Computed values

Within rev-vdW-DF2, the band of the wag of BH2 bonded to Si (one mode per cell) at the reacting site after the step BH3(g) → BH2* + H* (at two bonded surface atoms (bare Si and bare Si)) on otherwise H-covered Si(110) (1.3 nm² cell) (remark: the product may have lower forms) is found to have a harmonic wavenumber of 839 cm^-1. Within PBEsol, the band of the bend of CH bonded to two C and Hf (mixed with the C-C stretch of CH bonded to two C and Hf; the 4th highest in wavenumber of 6 such; 2 modes per cell) at the reacting site after the step O-Hf(C5H5)(NMe2)2* → O-HfH(C5H5)(NMe2)* + MeN=CH2 (earlier: HfCp(NMe2)3 binds at O-H and loses NMe2 as HNMe2) on hydroxylated α-cristobalite SiO2(101) (single silanols, 4.9 OH/nm²) (1.6 nm² cell) (remark: such values missed their lab check in r2SCAN+rVV10; the product may have lower forms) is found to have a harmonic vibrational frequency (intensity-weighted average) of 1000 cm^-1.